First-principles data

Within PBEsol, mercury at the zinc position (HgZn) in RuZn<sub>2</sub>Zr<sub>3</sub> [P-3m1] (site fraction 1/12) is found to have an energy of substitution of 0.34 eV.
Within r2SCAN+SOC, Au<sub>5</sub>CaGaGe [Imm2] is found to have a density of electronic states g(E) within roughly 0.4 eV on either side of the Fermi level of 0.345 states/eV per atom.
Heusler MgPd<sub>2</sub>Sb was studied in optB88-vdW, where its density of electronic states g(E) within roughly 0.4 eV on either side of the Fermi level equals 0.319 states/eV per atom.
Heusler Co<sub>2</sub>MnSi was studied in r2SCAN, where its density of electronic states g(E) within roughly 0.4 eV on either side of the Fermi level equals 0.303 states/eV per atom, its spin polarisation near the Fermi level equals 86.08 % and its maximum atom-resolved spin moment equals 3.149 μ_B. When it is measured, the ordered moment is 3.6 μB (L21, for Mn).
Within r2SCAN, a (010)-oriented surface of GeLa<sub>5</sub>Sn<sub>2</sub> [Pbam] (slab thickness = 19.0 Å) is found to have a work function φ of 2.57 eV.
Within HISS+SOC, a (110)-oriented surface of wurtzite-derived Mg<sub>2</sub>N<sub>3</sub>Sb (slab thickness = 15.4 Å) is found to have an ionisation energy of 6.60 eV.
Within PBEsol, a (010)-oriented surface of CFe<sub>2</sub>Si<sub>2</sub>Tb<sub>2</sub> [C2/m] (slab thickness = 3.9 Å) is found to have an avg. NN distance r<sub>NN</sub> of 2.085 Å, a film thickness (nucleus to nucleus) of 2.404 Å and a minimum interatomic distance of 1.723 Å.
AlNb<sub>6</sub>Pt [Pm-3] was studied in GAM, where its density of electronic states g(E) within roughly 0.4 eV on either side of the Fermi level equals 1.220 states/eV per atom.
Within optPBE-vdW, a neutral titanium monovacancy (VTi) in Al<sub>3</sub>TaTi<sub>2</sub> [Cmmm] (36 atoms per supercell) is found to have a density of electronic states g(E) within roughly 0.4 eV on either side of the Fermi level of 0.731 states/eV per atom.
A slab model of the (10-10) surface of GeNi (approximately 10 Å thick, with Co on the outermost Ni sites) was studied in PBEsol, where its work function φ equals 4.68 eV.
Zn substituting for In in Ca5In2 [C2/c] (1 in 8) was studied in LDA (remark: doubtful: it includes the strain energy of another functional's geometry), where its energy of substitution equals 1.57 eV.
A (001)-oriented surface of beta-BH<sub>4</sub>Na [P4<sub>2</sub>/nmc] (slab thickness = 11.6 Å) was studied in sX-LDA, where its ionisation energy equals 7.66 eV.